Calculated properties

At the HSE level, N on O's site in amorphous Ga2O3 (at an O site originally bonded to Ga at 1.83 Å, Ga at 1.91 Å, Ga at 1.92 Å, Fermi level at the conduction band minimum, against ½N2 and ½O2) (remark: a learned potential made the glass; not checked against measurements, and a related check on crystals missed; a single hole may be bound too weakly; one site in one model) shows an E^f (q = 0) of 4.45 eV.

According to rev-vdW-DF2//r²SCAN+rVV10, the reaction Ge (adatom) + Al (top layer) → Ge (top layer) + Al (adatom) (an adatom's exchange into the top layer) on clean (11-20) surface of AlN (surface cell area 1.07 nm²) (remark: not checked against measurements) has a reaction energy ΔE of 1.14 eV.

According to HSE06 on r²SCAN+rVV10 geometries, Hf0.5Zr0.5O2 + 18.8 at.% Bi (cation basis), orthorhombic Pbca, antipolar, with 4.69% of O sites empty to balance the dopant charge (zero external stress, random alloy modelled by one Hf13Zr13Bi6O61 SQS) (remark: not checked against measurements) has a ΔE_HOMO relative to the polar Pca2_1 phase, aligned at the anions of 0.29 eV and a conduction-band-minimum shift from the polar Pca21 phase's value, anion-aligned of -0.30 eV.

At the PBE0-D3(BJ)//ωB97X-D3(BJ) level, gaseous SnH3Ph (name: trihydrido(phenyl)tin) (remark: not checked against measurements; the ion is at best metastable) shows an adiabatic electron affinity (AEA) of -0.22 eV and an anion VDE of 1.26 eV.

At the transition-state theory on rev-vdW-DF2//r²SCAN+rVV10 level, MoOCl4 adsorbed on a full inhibitor layer of acetylacetone (enol) (bound by Hacac → C5H7O2* + ½ H2; 3.4 per nm²) on clean (100)-oriented TiN surface (10 Pa gas pressure, 1.78 nm² cell) (remark: not checked against measurements; each molecule is taken to wait as the bound ion; its electronic state is in doubt; the adsorbed precursor is ionized, so this holds only at about one per cell; with estimated vibrations) shows a lg θeq for molecular adsorption at 400 °C, with no reactions considered of 0.0.

According to HSE06 on r²SCAN geometries, a Zn atom (bonded to 4 O at 1.89 to 2.06 Å) (the lower in coupling of 2 such) in a-InGaZnO4 (cooling rate 3 K/ps) (quenched structure 4, no defects) (remark: such values missed their lab check; a learned potential made the glass) has a ⁶⁷Zn quadrupole coupling C_Q (eQV_zz/h) of -22.5 MHz.

At the HSE06+rVV10 on r²SCAN+rVV10 geometries level, single rhenium adatom on suspended monolayer ZrS2 (1T polytype) without defects (remark: the same calculation in r2SCAN+rVV10 missed its lab check; may not be converged; a second code binds it more weakly) shows an Eb at the lowest-energy site, relative to the free atom (positive = bound) of 4.02 eV and a penetration transition-state energy vs. free atom of -2.26 eV.

According to r²SCAN+rVV10, tetragonal (P42/nmc) HfO2 with Al on 3.12% of the cation sites and F on 1.56% of the anion sites (stress-free, one quasi-random Hf31AlO63F cell) (remark: the tetragonal cell is distorted, and is tetragonal only on average) has an average effective coordination number of Al of 4.7, a mean interatomic distance from Al to its bonded neighbors of 1.834 angstrom, an average effective coordination number of Hf of 6.6, a mean interatomic distance from Hf to its bonded neighbors of 2.129 angstrom, an average effective coordination number of O of 3.3 and a mean interatomic distance from O to its bonded neighbors of 2.118 angstrom.

At the r²SCAN-D4//ωB97X-D3(BJ) level, dissociative ionization of gaseous FeI(CO) by electron impact to give FeI + CO⁺ + 2 e⁻ (remark: not checked against measurements; a ground state's spin is unsure) shows a thermodynamic threshold energy at 0 K of 16.06 eV.

According to r²SCAN+rVV10, a free-standing (112) film of 8 cation layers cut from tetragonal (P42/nmc) Hf0.5Zr0.5O2 (indexed on a 3.6 × 3.6 × 5.2 Å cell, Hf and Zr in alternate planes, with 3 × (O added as a peroxide) on each face per 37 Å² cell) (remark: not checked against measurements; it may have no barrier to the lower form; only metastable) has an effective coordination number (ECoN) of cation layer 1 from the higher-vacuum-level surface of 7.1, an effective coordination number (ECoN) of cation layer 2 from the higher-vacuum-level surface of 6.5, an effective coordination number (ECoN) of cation layer 3 from the higher-vacuum-level surface of 7.3, an effective coordination number (ECoN) of cation layer 4 from the higher-vacuum-level surface of 6.4, an effective coordination number (ECoN) of cation layer 5 from the higher-vacuum-level surface of 6.4 and an effective coordination number (ECoN) of cation layer 6 from the higher-vacuum-level surface of 7.3.

According to RPBE-D3//r²SCAN+rVV10, Ge(OEt)4 adsorbed on α-cristobalite SiO2(101) with 4.9 single silanols per nm² (coverage 0.61 per nm², intact) (remark: the same calculation in r2SCAN+rVV10 missed its lab check) has an adsorption energy E_ads (negative = exothermic) of -1.14 eV.

According to optB88-vdW//r²SCAN+rVV10, MoCl5 adsorbed on a full inhibitor layer of trimethoxy(propyl)silane (bound by Si(nPr)(OMe)3 → SiC6H15O3* + ½ H2; 1.8 per nm²), less one molecule per cell, on bare Pt(111) (1.67 nm² cell) (remark: not checked against measurements; its electronic state is in doubt) has a molecular ΔE_ads (negative for binding) of -3.02 eV.

According to ωB97M-V//ωB97X-D3(BJ), the gas-phase ion-pair formation e⁻ + tmeda → (CH3)2NCH2CH2N(CH2)CH3⁺ + H⁻ + e⁻ (parent molecule: tetramethylethylenediamine) (remark: not checked against measurements) has a thermodynamic threshold energy at 0 K of 8.22 eV.

According to rev-vdW-DF2, TiCl4 adsorbed at the bare (001) face of β-Mo2N (not dissociated, surface concentration 0.69E14 cm-2) (remark: the same calculation in r2SCAN+rVV10 missed its lab check; the surface is metastable, as it has a lower form) has an adsorption energy E_ads (negative = exothermic) of -4.14 eV.

At the ωB97X-D3(BJ) level, gaseous Sn(acac)⁻ (triplet, anion of: (acetylacetonato)tin) (remark: a ground state's spin is unsure) shows a Sn–O interatomic distance (central atom to ligand) of 2.086 angstrom and an O-Sn-O bond angle of 89 deg.

According to scalar-relativistic r²SCAN, a free pair of neutral oxygen and lutetium atoms (lowest electronic state found, unrestricted calculation) has a ⟨S²⟩ value at R = 1.1 Å of 0.75, a ⟨S²⟩ value at R = 1.2 Å of 0.75, a ⟨S²⟩ value at R = 1.3 Å of 0.75, a ⟨S²⟩ value at R = 1.4 Å of 0.75 and a ⟨S²⟩ value at R = 1.5 Å of 0.75.

At the r²SCAN+rVV10 level, Si(OEt)4 adsorbed on bare bixbyite Y2O3(111) (not dissociated, surface concentration 0.52E14 cm-2) (remark: not checked against measurements) shows an adsorption energy E_ads (negative = exothermic) of -3.00 eV.

According to a collision-limit estimate on PBE0-D3(BJ), the gas-phase reaction Bi(NHtBu)3 → Bi(NHtBu)2 + NHtBu (remark: not checked against measurements) has a log10 of an upper bound on the high-pressure rate constant in s⁻¹ at 200 °C of -2.6, a log10 of an upper bound on the high-pressure rate constant in s⁻¹ at 300 °C of 1.5 and a log10 of an upper bound on the high-pressure rate constant in s⁻¹ at 400 °C of 4.4.

According to r²SCAN+rVV10, the Sr4Ti3O10 member of the Ruddlesden-Popper homologous series ((001) film at -3% biaxial strain, space group Cmce) (remark: not checked against measurements; the Ruddlesden-Popper cell can't hold tilts that may lower it) has a fraction of O character at the top of the valence band of 0.96 and a relative contribution of Ti orbitals to the CB edge of 0.95.

According to HSE, monoclinic Nb1 Rh1 (P2/m, No. 10) (remark: not checked against measurements; the lattice has imaginary phonons at 295 K in one or more functionals; this method has a lower state, which isn't used) has a Sharvin conductance per unit area through the (111) plane of 1.00 ×10¹⁵ S/m² and a ballistic conductance per area, mean over all planes of 0.933 ×10¹⁵ S/m².

At the RPBE level, the Σ51 (117)[1-10] symmetric tilt grain boundary in fcc Ir (remark: the same calculation in r2SCAN missed its lab check) shows a grain boundary formation energy of 1.575 J/m².

According to LDA on r²SCAN+rVV10 geometries, a short-circuited SrRuO3(001)/wurtzite AlN(0001)/SrRuO3(001) capacitor with SrO-terminated electrodes (ferroelectric thickness 8 cation layers, mismatch strain applied to the cubic perovskite SrRuO3, abrupt junctions, one domain) (remark: the same calculation in r2SCAN+rVV10 missed its lab check; an electrode reconstructed; carriers spilled into the film in r2SCAN+rVV10, so barriers and fields reflect a pinned band edge, not the interface; includes any change in the interface's bonding) has a Φn(P away from electrode) − Φn(P toward electrode) of 4.52 eV.

According to r²SCAN+rVV10, an O-vacancy defect near the SiO2/Si(001) interface, structure 2 (1.4 Å into the Si from interface 1, total charge 0, reaction: Si-Si + H2 → Si-H + H-Si) (remark: one path at one site in one model; may include a change elsewhere in the stack; the reactants have a lower arrangement; not checked against measurements) has a forward reaction barrier of 2.08 eV and an energy of the final state relative to the initial state of 0.30 eV.

According to optB88-vdW//rev-vdW-DF2, cleavage of boron from surface-bound BBB, with B2 and B both staying adsorbed, on TaSi2(10-12) terminated by silicon (remark: not checked against measurements; the surface itself rearranges) has a reaction energy relative to isolated adsorbed species, without coadsorbate interactions of -0.17 eV.

At the r²SCAN level, an O atom (bonded to 2 Ga and 1 Zn; 2.74 Å from the defect) at an O vacancy (charge 0; the missing O was bonded to 1 Ga and 3 Zn; nearest metals Ga at 1.6 Å, Zn at 1.6 Å, Zn at 1.9 Å, Zn at 2.5 Å and Zn at 3.3 Å) in amorphous In-Ga-Zn-O (In:Ga:Zn = 1:3:6) (remark: not checked against measurements; a learned potential made the glass; with the core hole its sign may differ) shows an O 1s XPS binding energy shift (initial-state approximation) referenced to the mean of all O sites in the defect-free film of -0.26 eV and a change in the atom's initial-state O 1s binding energy on introducing the defect of -0.07 eV.

At the a collision-limit estimate on CCSD(T)//PBE0-D3(BJ) with Lindemann falloff level, the gas-phase reaction Al(MeCp)I2 → AlI2 + MeCp (remark: not checked against measurements) shows a log k upper limit (base 10, k in s⁻¹) at 300 °C and 100 Pa N2 of -9.4.

At the PBEsol ΔSCF on HSE06 geometries level, an O atom (bonded to 2 In at 2.09 to 2.10 Å and 1 Hf at 2.16 Å; 4.0 Å from the defect's centre; 1.4 Å into the amorphous In2O3 from the interface) at an O vacancy with added 2 F (charge 0; 0.8 Å into the amorphous In2O3 from the interface) in a stack of a-HfO2 on a-In2O3 (remark: atoms' shifts narrowly missed their lab check; one small model of the interface) shows an O 1s XPS peak shift toward higher binding energy from the average position inside the amorphous In2O3 before the defect is introduced of -0.04 eV, an initial-state term of the O 1s XPS chemical shift, measured from the mean peak position within the amorphous In2O3 layer of the model without the defect of -0.14 eV and a final-state contribution to the O 1s core-level shift relative to the mean line inside defect-free amorphous In2O3 of 0.10 eV.

At the LAK ΔSCF on r²SCAN geometries level, an O atom (neighbours Ga at 1.81 Å (which has 4 O), In at 2.10 Å (5 O), In at 2.18 Å (5 O), In at 2.61 Å (6 O)) in amorphous In-Ga-Zn oxide (In:Ga:Zn = 3:2:1) (defect-free, quenched sample 1) (remark: not checked against measurements; a learned potential made the glass) shows a XPS chemical shift ΔEb of the O 1s level relative to its mean in the defect-free film of 0.15 eV.

According to rev-vdW-DF2, Al(CH3)2ClF* + RhF5* -> Rh(CH3)F5* + Al(CH3)ClF* on Al/Rh-terminated RhAl (110) (remark: this method puts whole depositions too far uphill) has a reaction energy relative to isolated adsorbed species, without coadsorbate interactions of 0.78 eV.

According to r²SCAN+rVV10, lanthanum on the indium site (La_In) in In1 Sb1 has a Bader charge of the La atom in charge state 0 of 1.54 e.

At the GGA-PBEsol level, polar orthorhombic (Pca21) ZrO2 with Lu on 6.25% of the cation sites and compensating vacancies on 1.56% of the O sites ((001) film at -2% biaxial strain, one quasi-random Zr30Lu2O63 cell) (remark: not checked against measurements) shows a lattice constant a of 5.155 angstrom, a lattice parameter b of 4.960 angstrom and a c-axis lattice constant of 5.165 angstrom.

At the ωB97M-V/C-PCM//B3LYP-D4 level, the cleavage of the Si–Si bond in the Si cluster model Si(OH)2F-SiH3 by HF in water (plus 3 explicit H2O, etchant conc. 1 M, proceeding associatively) (remark: this method missed its lab check; the change with temperature is unreliable) shows a per-bond log10 TST rate (rate in s⁻¹) for 1 M etchant at T = 80 °C of -2.1.